Simulation summary

| Formula | Space group | Theory | Remark | Mixing energy relative to CdO and ZnO in the P63/mmc structure [meV atom⁻¹] |
|---|---|---|---|---|
| ordered Zn0.5Cd0.5O | #187 | PBEsol | doubtful: the cell and its end members may not have kept one structure | 114.8 |